r2SCAN+rVV10//rev-vdW-DF2 run on EtCp adlayer on Al/Ir-terminated IrAl(110), slab area 1.79 × 10⁻¹⁴ cm² per cell (remark: not checked against measurements; a forced packing, past saturation) finished: E_f per adsorbate at 4.5 nm⁻² (average, referenced to CH4(g) and H2(g)) = 7.63 eV